Simulation summary

We ran r2SCAN on In3Al3As5P (space group #8) and found that its heat of formation is -0.5 eV atom⁻¹.
We ran MACE-MPA-0 (machine-learned potential) on W3Mo4 (space group #12) (remark: without LO-TO splitting) and found that its maximum zone-center phonon frequency (no LO-TO splitting) is 236 cm-1.
When a neutral Sc vacancy (V_Sc) (next to 3 Se and 3 Te) in a sheet of BiSc3Se2Te3S (calculated in a cell of 20 atoms) is calculated with HSE06, the calculated E_LUMO − E_HOMO is 0.000 eV.
We ran optB88-vdW on vanadium replacing Mo in WMoSe3Te (space group #156) (1 in every 4 substituted) (remark: doubtful: it includes the strain energy of another functional's geometry) and found that its substitution energy is 0.0 eV.